non-crystalline HfO2 with 6.7 surface OH groups per square nanometer, reaction O-H* + HfCp(NMe2)3 → O-Hf(C5H5)(NMe2)2* + HNMe2 (HfCp(NMe2)3 = (cyclopentadienyl)tris(dimethylamido)hafnium) at a full inhibitor layer of 1-hexyne (bound by BuCCH + OH* → C6H9* + H2O; 5.0 per nm²), less one molecule per cell,, 1.19 nm² supercell, gas pressure 10 Pa | transition-state theory on HSE06-D3(BJ)//r2SCAN+rVV10 (remark: not checked against measurements; from a constrained structure, not a true saddle; one patch of a glass that a learned potential made; the final products' energy is unknown; with estimated vibrations) | log₁₀ of the net reaction rate per surface site (s⁻¹) at 150 °C, side reactions ignored -41.5 | log₁₀ of the net reaction rate per surface site (s⁻¹) at 250 °C, side reactions ignored -35.0 | log₁₀ of the net reaction rate per surface site (s⁻¹) at 350 °C, side reactions ignored -30.5
bare Ru(0001), reaction [C4H9Si]H* + Hf(NMe2)4 → [C4H9Si]Hf(NMe2)3* + HNMe2 (Hf(NMe2)4 = tetrakis(dimethylamido)hafnium) at a full inhibitor layer of butylsilane (bound by SiH3(nBu) → SiC4H10* + H2; 6.3 per nm²), 1.57 nm² cell, gas at 10 Pa | transition-state theory on optB88-vdW//r2SCAN+rVV10 (remark: not checked against measurements; from a constrained structure, not a true saddle; the final products' energy is unknown; the reference layer relaxed to a lower form; with estimated vibrations) | log₁₀ of the net reaction rate per surface site (s⁻¹) at 150 °C, side reactions ignored -132.3 | log₁₀ of the net reaction rate per surface site (s⁻¹) at 250 °C, side reactions ignored -108.3 | log₁₀ of the net reaction rate per surface site (s⁻¹) at 350 °C, side reactions ignored -92.0